C1 Se1 Ta2 Te1 (space group P3m1) | BEEF-vdW | bulk elastic modulus 46 GPa
C4H4O2 (space group P21), (001)-plane biaxial strain: +2% | rVV10 | calculated electronic band gap 3.38 eV
Bi1 Lu1 O4 (space group I41/a) | DSH+SOC | calculated electronic band gap 3.41 eV
C10H6Br2AgI4N2 (space group P-1), on the lattice of C10H6Br2CuI4N2 | r2SCAN+D3(BJ) (remark: doubtful: a missing or small moment may come from starting with too little spin, or none) | D(E) averaged from about 0.4 eV below to about 0.4 eV above E_F 0.113 states/eV per atom
C6H6IP (space group P21/m) | r2SCAN-L | hole effective mass m_h* harmonically averaged over directions 3.515 m0
Ga2 Rh1 (space group Fm-3m), in the unit cell of RhSn2 | GGA-PBEsol | D(E) averaged from about 0.2 eV below to about 0.2 eV above E_F 0.667 states/eV per atom | ⟨v_F⟩ 6.356 10⁵ m/s | Voigt–Reuss–Hill shear modulus 18.04 GPa | Hill Young's modulus E_H 42.06 GPa | second-order elastic constant C11 41.54 GPa | second-order elastic constant C12 10.67 GPa
Ru5Ni3 (space group Im-3m) | AM05 | heat of formation 0.40 eV per atom
S2 Se4 Ta1 Ti2 (space group P3m1) | r2SCAN+D3(BJ) | a-axis length 3.415 angstrom | cell length c 19.39 angstrom | density 5.568 g/cm3 | average distance from each atom to its closest neighbor 2.530 angstrom